First-principles data

Q: What does r2SCAN+rVV10 give for HfF₄(ads) on clean Ru(0001) (intact molecule, surface coverage 0.99 nm^-2)?
A: The shortest bond from adsorbate Hf to surface Ru is 2.64 Å, the shortest bond from adsorbate F to surface Ru is 2.19 Å and the largest Δr(Hf–F) upon adsorption is 0.144 Å.